Simulation summary

Within DFT (LDA), the (100) surface of Sc2Ru3Al (Cmmm) (10.8 Å film) is found to have a vacuum work function of 4.56 eV. The (001) surface plane of ScTiIr (Pnma, No. 62) (7.7 Å thick) was studied in r2SCAN+SOC, where its average DOS within approximately ±0.2 eV of the Fermi level equals 0.994 states/eV per atom.